DFT results

We ran GGA-PBE on the point defect V_{Ga} (q = 0) in Ga2Al5 [R-3m] (28-atom supercell, Ga-rich conditions) and found that its defect formation enthalpy ΔH_f is 0.35 eV. When the (010) Ni2GeSi surface [Pmn21] (15.7 Å slab) is calculated with DFT-LDA (remark: doubtful: it includes the strain energy of another functional's geometry), the surface energy is 2.19 J m-2. We ran GGA-PBE on Hf2AsO2Cl [P21] and found that its enthalpy of formation is -2.24 eV per atom. We ran GGA-PBE on Sr2TiSnO6 [Fm-3m] and found that its static dielectric constant ε_0 is 55.3.